Simulation summary

CsPdRbSe₂ in Imm2 was studied in r2SCAN+rVV10 shifted to the HSE06 gap, where its refractive index at 589 nm (along a) equals 3.16, its refractive index at 589 nm (along b) equals 2.61 and its refractive index at 589 nm (along c) equals 2.12.
La2Ir5Ga4 in Fmmm was studied in r²SCAN, where its bulk modulus equals 151 GPa.
La6ZnGa3 in P21/m was studied in r²SCAN, where its mean Bader charge (La) equals 0.94 e, its mean Bader charge (Zn) equals -1.42 e and its mean Bader charge (Ga) equals -1.40 e.
Br₂HgN₂ in C2/m was studied in HSE, where its calculated band gap equals 4.0 eV.
NPtTi₂ in Cmcm was studied in r²SCAN, where its nearest neighbours (Ti–N) equals 2.03 Å and its nearest neighbours (Ti–Pt) equals 2.64 Å.
Within r2SCAN+rVV10, Cl₆LaPbRb in P-31c is found to have an energy above hull of 94 meV/atom, a cohesive energy of 3.98 eV/atom, a density of 3.38 g/cm³ and a formation energy with spin-orbit coupling of -2.167 eV/atom.
B₃Eu₂Na₃O₉ in Amm2 was studied in r²SCAN, where its distance to the next valence band of its spin equals 0.00 eV.
Within r²SCAN, Ag₃RhY₄ in P4/mmm is found to have a states at the Fermi level of 0.65 per eV per atom.
C₄RhSc₃ in C2/m was studied in r²SCAN, where its plasma frequency equals 2.03 eV, its rms Fermi velocity equals 3.14 ×10⁵ m/s, its resistivity times mean free path equals 41.8 ×10⁻¹⁶ Ω m², its lowest plasma frequency equals 1.41 eV, its highest plasma frequency equals 2.58 eV and its resistivity times mean free path along best axis equals 29.2 ×10⁻¹⁶ Ω m².
B₂InIr₂ in Fddd was studied in r²SCAN, where its interband ε2 (3 eV) equals 14 and its interband ε2 (5 eV) equals 11.
Within r²SCAN, BaNi₅P₃ in Cmcm is found to have a nearest neighbours (Ni–P) of 2.22 Å and a nearest neighbours (Ba–P) of 3.18 Å.
Within r²SCAN, Hf3ZrPd2 in P4mm is found to have an interband ε2 (0.5 eV) of 31, an interband ε2 (0.75 eV) of 33, an interband ε2 (1 eV) of 31, an interband ε2 (1.25 eV) of 27, an interband ε2 (1.5 eV) of 25 and an interband ε2 (2 eV) of 30.